First-principles data

formula	space group	system	functional	remark	result	expt.
NbFePd14	P4/mmm	Co substituting for Pd (site 4 of 5), 1 in 28	HSE12s	-	electronic DOS in a window of about ±0.4 eV centered on the Fermi energy 0.454 states/eV per atom; spin polarization around the Fermi energy -23.62 %; cell spin magnetic moment 13.35 μB; highest spin moment of any atom 3.998 μB	-
Ta3NbW2Ru2	Pmm2	-	HLE17	-	electronic DOS in a window of about ±0.4 eV centered on the Fermi energy 0.595 states/eV per atom	-
BaCaMg	I4mm, no. 107	zinc-on-magnesium substitution (Zn_Mg), 1/9 substitution	N12-SX	-	electronic DOS in a window of about ±0.4 eV centered on the Fermi energy 0.876 states/eV per atom	-
HfTaSnSe₆	P3m1, no. 156	niobium-on-tantalum substitution (Nb_Ta), 1/4 substitution	DFT-LDA	-	electronic DOS in a window of about ±0.4 eV centered on the Fermi energy 0.276 states/eV per atom	-
Ti2CoNi2Si4	P-3m1	-	GGA-PBEsol	-	electronic DOS in a window of about ±0.4 eV centered on the Fermi energy 0.469 states/eV per atom	-
Fe₃O₄	I4₁/amd, no. 141	-	HISS	-	electronic DOS in a window of about ±0.4 eV centered on the Fermi energy 0.168 states/eV per atom; spin polarization around the Fermi energy -100 %; highest spin moment of any atom 4.071 μB	Fe3O4 (Fd-3m): ordered moment = 3.6 μB (single crystal, for Fe, 298 K, B (octahedral) site, possibly 1.2% Ti, room temperature uncertain)
Ba₂Au₂Al₆Si₃	I4mm, no. 107	neutral vacant aluminum site (Va_Al) (4-fold site), 26-atom simulation cell	r²SCAN	-	electronic DOS in a window of about ±0.4 eV centered on the Fermi energy 0.255 states/eV per atom	-
FePt₄PdP	P4/mmm, no. 123	neutral vacant palladium site (Va_Pd), 28-atom simulation cell	GAM	not the ground state	electronic DOS in a window of about ±0.4 eV centered on the Fermi energy 0.656 states/eV per atom; spin polarization around the Fermi energy -55.87 %; cell spin magnetic moment 18.08 μB; highest spin moment of any atom 3.519 μB	-
Sc₂TiNbGe₂	P4̄m2, no. 115	tantalum-on-scandium substitution (Ta_Sc), 1/8 substitution	vdW-DF3-opt1	-	electronic DOS in a window of about ±0.4 eV centered on the Fermi energy 0.753 states/eV per atom	-
AuNiBi₂	P3̄m1, no. 164	neutral gold on the nickel site (Au_Ni), 36-atom simulation cell	HSE	doubtful	electronic DOS in a window of about ±0.4 eV centered on the Fermi energy 0.351 states/eV per atom	-
Ni₂CuAl₃	P4/mmm, no. 123	manganese-on-copper substitution (Mn_Cu), 1/4 substitution	PBEsol+SOC	-	electronic DOS in a window of about ±0.4 eV centered on the Fermi energy 0.417 states/eV per atom; highest spin moment of any atom 1.775 μB; maximum on-site orbital magnetic moment (absolute value) 0.015 μB	-
Ni₄Cu₃Al₇	Amm2, no. 38	zinc-on-nickel substitution (Zn_Ni) (site 3 of 4), 25% Zn-doped	r²SCAN	-	electronic DOS in a window of about ±0.4 eV centered on the Fermi energy 0.281 states/eV per atom	-
AgAl7	P4/mmm	neutral Ag-on-Al antisite (site 3 of 4), 32-atom cell	DFT-LDA	-	electronic DOS in a window of about ±0.4 eV centered on the Fermi energy 0.366 states/eV per atom	-
ZrCo₃B₂	P6/mmm, no. 191	carbon-on-boron substitution (C_B), 1/12 substitution	HSE	-	electronic DOS in a window of about ±0.4 eV centered on the Fermi energy 0.334 states/eV per atom	-
Sr2Ga3	Fdd2	Sn substituting for Ga (10-fold site), 1 in 18	r²SCAN	-	electronic DOS in a window of about ±0.4 eV centered on the Fermi energy 0.455 states/eV per atom	-
Zr3Ag3S8	R-3m	-	DFT-LDA	-	electronic DOS in a window of about ±0.4 eV centered on the Fermi energy 0.288 states/eV per atom	-
tetragonal Pt₂Si	-	hafnium-on-platinum substitution (Hf_Pt), 1/16 substitution	HSE	-	electronic DOS in a window of about ±0.4 eV centered on the Fermi energy 0.249 states/eV per atom	-
Sr₂Ag₄BiSb₃	C222, no. 21	silicon-on-antimony substitution (Si_Sb) (4-fold site), 1/9 substitution	HSE	-	electronic DOS in a window of about ±0.4 eV centered on the Fermi energy 0.225 states/eV per atom	-
TiTa₂Ru₆Al₃	P3̄m1, no. 164	tungsten-on-tantalum substitution (W_Ta), 25% W-doped	r²SCAN	-	electronic DOS in a window of about ±0.4 eV centered on the Fermi energy 0.334 states/eV per atom	-
ordered PtS₁.₅Se₀.₂₅Te₀.₂₅	P3m1, no. 156	neutral vacant platinum site (Va_Pt) (site 4 of 4), 36-atom simulation cell	r2SCAN+D3(BJ)	-	electronic DOS in a window of about ±0.4 eV centered on the Fermi energy 0.288 states/eV per atom	-
ordered Zr₀.₂₅Ti₀.₇₅Pd₃	P3̄m1, no. 164	-	optB88-vdW	-	electronic DOS in a window of about ±0.4 eV centered on the Fermi energy 0.530 states/eV per atom	-
Fe3C-type Pt₃Si	-	gold-on-platinum substitution (Au_Pt) (10-fold site), 8.33% Au-doped	r²SCAN	-	electronic DOS in a window of about ±0.4 eV centered on the Fermi energy 0.313 states/eV per atom	-
Mo2V2STe7	P3m1	In substituting for V (6-fold site), 1 in 6	rVV10	-	electronic DOS in a window of about ±0.4 eV centered on the Fermi energy 0.529 states/eV per atom; spin polarization around the Fermi energy 16.91 %; cell spin magnetic moment 6.324 μB; highest spin moment of any atom 1.385 μB	-
Ca₃LaAu₄	Im3̄m, no. 229	-	r²SCAN	-	electronic DOS in a window of about ±0.4 eV centered on the Fermi energy 0.639 states/eV per atom	-
SrSb₂	P2₁/m, no. 11	zirconium-on-strontium substitution (Zr_Sr), 1/8 substitution	WC	-	electronic DOS in a window of about ±0.4 eV centered on the Fermi energy 0.354 states/eV per atom	-
In₆GaTe₄Se₃	Cm, no. 8	neutral selenium on the tellurium site (Se_Te) (site 2 of 4), 42-atom simulation cell	optB88-vdW	-	electronic DOS in a window of about ±0.4 eV centered on the Fermi energy 0.392 states/eV per atom	-
MnFe6Pt3Ni4	P4mm	Co substituting for Fe (site 4 of 6), 16.7% Co	vdW-DF-C09	-	electronic DOS in a window of about ±0.4 eV centered on the Fermi energy 0.970 states/eV per atom; spin polarization around the Fermi energy -42.41 %; cell spin magnetic moment 22.41 μB; highest spin moment of any atom 3.129 μB	-
L10 NbIr	-	titanium-on-niobium substitution (Ti_Nb), 1/16 substitution	r2SCAN+SOC	-	electronic DOS in a window of about ±0.4 eV centered on the Fermi energy 0.826 states/eV per atom	-
Zr₂AuC	P6₃/mmc, no. 194	neutral vacant carbon site (Va_C), 32-atom simulation cell	GGA-PBEsol	-	electronic DOS in a window of about ±0.4 eV centered on the Fermi energy 0.710 states/eV per atom	-
Ba₂InTe₄	P2₁/m, no. 11	-	DFT-LDA	-	electronic DOS in a window of about ±0.4 eV centered on the Fermi energy 0.094 states/eV per atom	-
YB₂C₂	I4/mcm, no. 140	strontium-on-yttrium substitution (Sr_Y), 1/8 substitution	optB88-vdW	-	electronic DOS in a window of about ±0.4 eV centered on the Fermi energy 0.166 states/eV per atom	-
Hf5Si4	P41212	Ti substituting for Hf (6-fold site), 1 in 20	GGA-PBEsol	-	electronic DOS in a window of about ±0.4 eV centered on the Fermi energy 0.508 states/eV per atom	-